First-principles data

| Crystal | Symmetry | System | Method | Remark | Result |
|---|---|---|---|---|---|
| dried a-SiO2 slab with a free OH coverage of 1.4 nm⁻² and strained Si exposed at the surface | - | C atom (in C7H5CoO2; bonded to O and Co) of reacted CoCp(CO)2 (inserted into a surface Si-O bond), adsorbed at an areal density of 0.69/nm² | PBEsol ΔSCF on r²SCAN+rVV10 geometries | not checked against measurements; one small patch, and a learned potential made the glass; the surface is metastable, as it has a lower form; other products may be lower; less sure, as electrons probably drifted into a level that the hole pulls down | core-level C 1s binding-energy shift (relative to C bonded to O and Co in gaseous CoCp(CO)2) 0.39 eV |
| bare m-HfO2(-111) surface | - | C atom (in C5HF6O2; bonded to O and 2 C; one of 2 alike) of reacted hexafluoroacetylacetone (enol) (split into C5HF6O2 (on Hf) and H (on O)), adsorbed at an areal density of 0.76/nm² | PBEsol ΔSCF on r²SCAN+rVV10 geometries | not checked against measurements; other products may be lower; less sure, as electrons probably drifted into a level that the hole pulls down | C 1s binding energy shift relative to C bonded to O and 2 C in gas-phase Hhfac (heavy-atom neighbors at 1.23, 1.43 and 1.54 Å) -1.55 eV |
| clean (001) face of TiSi2 in the C54 structure | - | C atom (bonded to O and 2 C, and to Si of the surface) of intact adsorbed acetone, adsorbed at an areal density of 0.64/nm² | r²SCAN ΔSCF on r²SCAN+rVV10 geometries | not checked against measurements; the thin slab distorts; the surface is metastable, as it has a lower form | core-level C 1s binding-energy shift (relative to C bonded to O and 2 C in gaseous acetone, after adding the adsorbate-free surface's work function) -4.22 eV; initial-state part of the C 1s shift (relative to C bonded to O and 2 C in gaseous acetone, after adding the adsorbate-free surface's work function) -0.64 eV; final-state (screening) part of the C 1s shift (relative to C bonded to O and 2 C in gaseous acetone, after adding the adsorbate-free surface's work function) -3.58 eV |
| bare (010) surface of NiSi (space group Pnma, b < a and b < c) | - | C atom (in CO; bonded to O, and to Ni of the surface) of reacted Ni(CO)4 (split into C3NiO3 (on Ni and Si) and CO (on Ni)), adsorbed at an areal density of 0.89/nm² | PBEsol ΔSCF on r²SCAN+rVV10 geometries | not checked against measurements; the thin slab distorts; the surface is metastable, as it has a lower form; other products may be lower | C 1s core-electron binding energy shift (ΔCEBE) from the C with bonded neighbours O and Ni in Ni(CO)4 vapour, once the pre-adsorption work function is added to the surface value -3.04 eV |
| hydroxylated α-Al2O3(0001), with 15.3 bridging OH per nm² | - | C atom (bonded to 3 H and Zn; one of 2 alike) of intact adsorbed ZnMe2, coverage 0.73 per nm² | PBEsol ΔSCF on r²SCAN+rVV10 geometries | not checked against measurements | core-level C 1s binding-energy shift (relative to C bonded to 3 H and Zn in gaseous ZnMe2) -1.64 eV |
| bare Ir(111) | - | C atom (in C2H6ClSi; bonded to 3 H and Si; one of 2 alike) of reacted SiMe2Cl2 (split into C2H6ClSi (on Ir) and Cl (on Ir)), coverage 0.98 per nm² | PBEsol ΔSCF on r²SCAN+rVV10 geometries | not checked against measurements; other products may be lower | core-level C 1s binding-energy shift (relative to C bonded to 3 H and Si in gaseous SiMe2Cl2, after adding the adsorbate-free surface's work function) -1.49 eV |
| Mo(110), with half a layer of O in threefold hollows (2×1) | - | C atom (bonded to 2 H, N and C) of intact adsorbed BuNH2, coverage 0.89 per nm² | PBEsol ΔSCF on r²SCAN+rVV10 geometries | not checked against measurements | core-level C 1s binding-energy shift (relative to C bonded to 2 H, N and C in gaseous BuNH2, after adding the adsorbate-free surface's work function) -0.31 eV |
| monoclinic HfO2(001) between Ti3AlC(001) electrodes | - | C atom (bonded to 6 Ti at 2.02 to 2.21 Å; 3.0 Å from the defect's centre; 1.9 Å into the electrode from the electrode's outer plane) at interstitial O (4.1 Å into the electrode from the electrode's outer plane) in a stack | r²SCAN ΔSCF | atoms' shifts narrowly missed their lab check; one small model of the interface; the stack's own moments are left out | ΔE_B(C 1s) relative to the same atom in the defect-free system 0.05 eV |
| Si(100)-(2×1), with one NH2 and one H on each dimer, and every NH2 on the same side of the row | - | C atom (bonded to 3 H and In; one of 3 alike) of intact adsorbed InMe3, coverage 0.85 per nm² | HSE06 ΔSCF on r²SCAN+rVV10 geometries | not checked against measurements | C 1s BE shift relative to C coordinated to 3 H and one In in trimethylindium (TMI) vapor -2.00 eV |
| bare Ru(0001) | - | C atom (in C4H9S; bonded to 2 H and 2 C; one of 2 alike) of reacted BuSH (split into C4H9S (on Ru) and H (on Ru)), coverage 0.99 per nm² | RPBE ΔSCF on r²SCAN+rVV10 geometries | not checked against measurements; other products may be lower | core-level C 1s binding-energy shift (relative to C bonded to 2 H and 2 C in gaseous BuSH, 1.52 and 1.53 Å from its heavy neighbours, after adding the adsorbate-free surface's work function) -1.28 eV |
| bare RuAl(110) surface | - | C atom (bonded to O and Cr; one of 2 alike) of intact adsorbed Cr(CO)6, adsorbed at an areal density of 1.00/nm² | PBEsol ΔSCF on r²SCAN+rVV10 geometries | not checked against measurements; at best metastable, as a reacted form is lower | C 1s core-electron binding energy shift (ΔCEBE) from the C with bonded neighbours O and Cr in Cr(CO)6 vapour, once the pre-adsorption work function is added to the surface value -3.06 eV |
| adsorbate-free W(110) | - | C atom (bonded to 3 H and C; C-C 1.51 Å) of intact adsorbed acetone, adsorbed at an areal density of 0.88/nm² | r²SCAN ΔSCF on r²SCAN+rVV10 geometries | not checked against measurements | core-level C 1s binding-energy shift (relative to C bonded to 3 H and C in gaseous acetone, after adding the adsorbate-free surface's work function) -1.74 eV; initial-state part of the C 1s shift (relative to C bonded to 3 H and C in gaseous acetone, after adding the adsorbate-free surface's work function) 0.64 eV; final-state (screening) part of the C 1s shift (relative to C bonded to 3 H and C in gaseous acetone, after adding the adsorbate-free surface's work function) -2.38 eV |
| β-Si3N4 | P63/m | C on Si's site next to Mg on Si's site, charge -2, atom: C with 3 N at 1.32 to 1.43 Å, part of the defect | PBEsol ΔSCF on r²SCAN geometries | such values missed their lab check; less sure, as charge may have moved towards the hole | C 1s binding energy minus that of carbon substituting for silicon in charge state 0 -1.94 eV |
| bare TiN(100) surface | - | C atom (bonded to 3 H and N; one of 6 alike) of intact adsorbed HfCp(NMe2)3, adsorbed at an areal density of 0.86/nm² | PBEsol ΔSCF on r²SCAN+rVV10 geometries | not checked against measurements; the hole is probably overscreened in this small cell | C 1s core-electron binding energy shift (ΔCEBE) from C attached to 3 H and one N in gaseous CpHf[N(CH3)2]3, with the surface's pre-adsorption work function φ added -1.85 eV |
| InGaZnO4 (amorphous, 6.9 surface OH per nm²) | - | C atom (bonded to 3 H and N; one of 6 alike) of intact adsorbed SiH(NMe2)3, adsorbed at an areal density of 0.86/nm² | r²SCAN ΔSCF on r²SCAN+rVV10 geometries | not checked against measurements; one small patch, and a learned potential made the glass; the surface is metastable, as it has a lower form; at best metastable, as a reacted form is lower | C 1s CLS (ref.: C bonded to 3 H and N in SiH(NMe2)3 gas) -0.77 eV; C 1s BE shift (initial-state only, vs. C bound to 3 H and N in (Me2N)3SiH gas) 0.23 eV; final-state (screening) part of the C 1s shift (relative to C bonded to 3 H and N in gaseous SiH(NMe2)3) -1.00 eV |
| bare Ge(100), with buckled dimers (p(2×2)) | - | C atom (in C2H6N; bonded to 3 H and N; one of 2 alike) of the adsorbed product of the step SiMe3(NMe2) → SiMe3* + NMe2*, coverage 0.78 per nm² | HSE06 ΔSCF on r²SCAN+rVV10 geometries | not checked against measurements; the product may have lower forms | C 1s binding energy shift vs. C bound to 3 H and N in gas-phase DMATMS -1.39 eV |
| bare NiAl(110) surface | - | C atom (bonded to 3 H and N; C-N 1.45 Å; one of 2 alike) of intact adsorbed Ti(NMe2)4, adsorbed at an areal density of 1.08/nm² | PBEsol ΔSCF on r²SCAN+rVV10 geometries | not checked against measurements; the hole is probably overscreened in this small cell; a charge-transfer final state, so the main line may lie higher | ΔBE(C 1s) relative to C bound to 3 H and N in TDMAT vapor, with the surface's pre-adsorption work function φ added 0.34 eV |
| adsorbate-free Co(0001) | - | C atom (in C4H4S; bonded to H and 2 C, and to Co of the surface; C-C 1.43 to 1.45 Å, C-surface Co 2.30 Å) of reacted thiophene (rearranged), adsorbed at an areal density of 1.19/nm² | PBEsol ΔSCF on r²SCAN+rVV10 geometries | not checked against measurements; other products may be lower | core-level C 1s binding-energy shift (relative to C bonded to H and 2 C in gaseous thiophene, after adding the adsorbate-free surface's work function) -0.76 eV |
| bare MgO(100) surface | - | C atom (bonded to 3 H and O) of intact adsorbed MeOH, adsorbed at an areal density of 0.71/nm² | HSE06 ΔSCF on r²SCAN+rVV10 geometries | not checked against measurements | C 1s XPS chemical shift from C bound to 3 H and one O in gaseous methanol -1.11 eV |
| bare AlN(10-10) | - | C atom (bonded to H, 2 C and Ru; one of 5 alike) of intact adsorbed RuCp2, coverage 1.08 per nm² | PBEsol ΔSCF on r²SCAN+rVV10 geometries | not checked against measurements; partly dissociated, with a bond stretched by over 18% | core-level C 1s binding-energy shift (relative to C bonded to H, 2 C and Ru in gaseous RuCp2) 0.55 eV |
| uncovered (111) face of CoSi2 with a terminal silicon–cobalt–silicon trilayer | - | C atom (in CH3Zn; bonded to 3 H and Zn) of reacted ZnMe2 (split into CH3Zn (on Co) and CH3 (on Si)), adsorbed at an areal density of 0.91/nm² | PBEsol ΔSCF on r²SCAN+rVV10 geometries | not checked against measurements; other products may be lower | core-level C 1s binding-energy shift (relative to C bonded to 3 H and Zn in gaseous ZnMe2, after adding the adsorbate-free surface's work function) -1.38 eV |
| clean, distorted cubic TaN(100) surface | - | C atom (in C4F2; bonded to F and 2 C) of reacted hexafluorobutadiene (split into C4F2 (on N and Ta) and 4 × F (on Ta)), adsorbed at an areal density of 0.65/nm² | r²SCAN ΔSCF on r²SCAN+rVV10 geometries | not checked against measurements; the thin slab distorts; the surface is metastable, as it has a lower form; the slab is probably too thin, so it may be 0.4 eV off; other products may be lower | core-level C 1s binding-energy shift (relative to C bonded to 2 C and F in gaseous C4F6, after adding the adsorbate-free surface's work function) -4.79 eV; initial-state part of the C 1s shift (relative to C bonded to 2 C and F in gaseous C4F6, after adding the adsorbate-free surface's work function) -0.69 eV; final-state (screening) part of the C 1s shift (relative to C bonded to 2 C and F in gaseous C4F6, after adding the adsorbate-free surface's work function) -4.10 eV |
| Ta2O5 (amorphous, 4.7 surface OH per nm²) | - | C atom (in C6H18N3Ti; bonded to 3 H and N; one of 6 alike) of the adsorbed product of the step O-H* + Ti(NMe2)4 → O-Ti(NMe2)3* + HNMe2, adsorbed at an areal density of 0.79/nm² | PBEsol ΔSCF on r²SCAN+rVV10 geometries | not checked against measurements; one small patch, and a learned potential made the glass; the surface is metastable, as it has a lower form; the product may have lower forms | C 1s photoemission binding-energy shift ΔE_b from the C site bonded to 3 H and N in an isolated TDMAT molecule -0.85 eV |